First-principles data

DFT-r2SCAN predicts that the KHBr2(11-20) surface (No. 194) (7.7 Å thick film) has an electron affinity χ of 1.30 eV.
DFT-r2SCAN gives Mg_Zn^{0} (8-fold site) in BaMg6Zn4 intermetallic (No. 187) (relative to the pure elements, supercell of 33 atoms) a formation energy E_f of 0.51 eV.
PET-OMAD-S (machine-learned potential) predicts that titanium indium nitride (Ti2In2N) (No. 166) has a C44 of 74.32 GPa, an isotropic Poisson ratio (VRH) of 0.235, a polycrystalline longitudinal elastic wave velocity v_l of 5.433 km s⁻¹, a v_t (polycrystal) of 3.197 km s⁻¹ and an elastic Debye temperature θ_D of 418.3 K.
MVS predicts that In_Hg in magnesium mercury sulfide (MgHg2S3) (No. 44) (1 of 10 replaced) has a computed largest eigenvalue gap in the neighborhood of the Fermi level of 1.729 eV and a computed gap between the highest occupied and lowest unoccupied levels of 0.000 eV.
PET-OMAD-S+D3(BJ) (machine-learned potential) gives Mg3ZnGa2P2N8 (No. 1) a bulk modulus of 174 GPa.
DFT-r2SCAN predicts that V_In^{0} in Sc4Ru3In intermetallic (No. 123) (relative to the pure elements, supercell of 32 atoms) has a formation energy E_f of 1.51 eV.
MACE-MPA-0 (machine-learned potential) predicts that Ag_Cu in Hf3Cu2Zn3 intermetallic (No. 189) (1 of 6 replaced) (remark: doubtful: it relaxed to a cell whose proportions differ from the given one's by over 8%) has a substitution energy of 0.77 eV.
DFT-r2SCAN predicts that a film, in (100) orientation, of ScGeO (slab thickness of about 7 Å, indexed in the ordered cell, Sc atoms nearest the surface replaced with La) has a computed band gap of 0.00 eV.
HSEsol gives the BaSrSeTe(11-20) surface (No. 160) (11.6 Å thick film) an electron affinity χ of 2.21 eV.
DFT-PBEsol predicts that Ru substituting for Fe in FePd6In (P4/mmm) (1 in 4) has a substitution energy of 0.95 eV.
DFT (LDA) predicts that YSc2H3I6 (No. 8) (remark: doubtful: it includes the strain energy of another functional's geometry) has an alloy formation enthalpy from the R3m parent compounds ScHI2 and YHI2 of 7.523 meV/atom.
r2SCAN+SOC predicts that V_Zr^{0} in Zr2Cu2Zn intermetallic (No. 127) (relative to the pure elements, supercell of 30 atoms) (remark: doubtful: it includes the strain energy of another functional's geometry) has a formation energy E_f of 2.83 eV.
DFT-HSE06 gives the (001) surface of Au4Ag3 (Immm) (10.0 Å film) (remark: doubtful) a work function Φ of 4.86 eV.
MACE-MPA-0 (machine-learned potential) predicts that sodium lithium platinum oxide (Na2Li2PtO4) (No. 8) has a cell volume per atom of 12.7 Å³/atom.
r2SCAN+rVV10 gives Au_Hg in mercury chromium selenide (HgCr2Se4) (No. 141) (1 of 4 replaced) a density of electronic states g(E) within roughly 0.4 eV on either side of the Fermi level of 0.213 states/eV per atom, a spin polarization near E_F of 48.01 %, a M_tot per cell of 23.19 μB and a largest single-site spin moment (m_max) of 3.065 μB.
DFT-r2SCAN gives Bi_W (11-fold site) in WAl4 intermetallic (No. 1) (1 of 6 replaced) a density of electronic states g(E) within roughly 0.4 eV on either side of the Fermi level of 0.288 states/eV per atom.
DFT-HSE06 predicts that Hf substituting for Nb (site 1 of 3) in Ta5Nb3C2N2 (P3m1) (1 in 12) (remark: doubtful: it includes the strain energy of another functional's geometry) has a substitution energy of -0.21 eV.
DFT-r2SCAN gives a (110) film of LaNi3Zn2 (about 12 Å thick (on the ordered crystal's own axes), with Co for the outermost Ni) a density of electronic states g(E) within roughly 0.2 eV on either side of the Fermi level of 0.590 states/eV per atom, a spin polarization near E_F of -18.73 % and a largest single-site spin moment (m_max) of 1.544 μB.
r2SCAN+SOC gives a (11-20) slab of yttrium scandium antimonide (YScSb2) (No. 164) (12.6 Å thick film) (remark: doubtful: it includes the strain energy of another functional's geometry) a specific surface energy of 1.03 J/m².
r2SCAN+rVV10 predicts that Cu_Ge (site 2 of 3) in Ge3Sb2Se3Te3 (No. 8) (1 of 9 replaced) has a unit cell dimension a of 7.015 angstrom, a unit cell dimension b of 4.048 angstrom, a c of 20.88 angstrom, an average distance from the dopant site to its 3 nearest neighbors of 2.406 angstrom and a relative variation of the volume per atom of -1.051 %.
DFT-PBEsol gives Al_Ga in NaCl-type GaTe (1 of 27 replaced) (remark: doubtful) a substitution energy of -0.28 eV.
DFT-r2SCAN gives the (11-20) surface of Lu2Te3 (R-3) (11.0 Å film) a computed smallest valence-to-conduction band gap at the same k-point of 1.389 eV.
DFT-r2SCAN predicts that V_Si^{0} (site 7 of 7) in ordered Ge1.5Si3.5C (No. 156) (supercell of 48 atoms) has a mean outward relaxation of the nearest neighbours around the defect of 0.177 angstrom and a maximum change in position of a host atom of 0.469 angstrom.
SevenNet-l3i5 (machine-learned potential) predicts that a (110) slab of WNi2Cu intermetallic (No. 123) (7.5 Å thick film) has a specific surface energy of 2.27 J/m².
DFT-HSE06 predicts that a (110) slab of calcium nickel oxide (Ca2Ni3O8) (No. 12) (5.0 Å thick film) has a specific surface energy of 1.12 J/m².
DFT-PBEsol predicts that a neutral N vacancy in K2CuPbN6O12 (Fmmm) (44-atom cell) has a density of electronic states g(E) within roughly 0.4 eV on either side of the Fermi level of 0.187 states/eV per atom, a spin polarization near E_F of -52.80 %, a M_tot per cell of 2.997 μB and a largest single-site spin moment (m_max) of 0.460 μB.
PET-OMat-S (machine-learned potential) predicts that Co3Cu4 (Imm2) has a bulk modulus of 165 GPa.
r2SCAN+SOC gives Au_Ag in Ni4AgIn intermetallic (No. 216) (1 of 4 replaced) (remark: not the ground state; doubtful) a density of electronic states g(E) within roughly 0.4 eV on either side of the Fermi level of 0.997 states/eV per atom.
DFT-HSE06 gives Sb_Pb (site 3 of 3) in lead hafnium tin oxide (Pb3Hf2SnO9) (No. 156) (1 of 9 replaced) (remark: doubtful: it includes the strain energy of another functional's geometry) a substitution energy of 2.58 eV.
DFT-PBEsol gives a (111) slab of scandium tin nitride (Sc6Sn2N) (No. 225) (20.5 Å thick film) a density of electronic states g(E) within roughly 0.2 eV on either side of the Fermi level of 1.143 states/eV per atom.
SCAN+rVV10 gives the InAlAsSb(110) surface (No. 31) (11.2 Å thick film) an electron affinity χ of 3.92 eV.
SOGGA gives silver manganese bromide (AgMnBr3) (No. 12) (remark: doubtful: it includes the strain energy of another functional's geometry) an E_f of -0.61 eV per atom.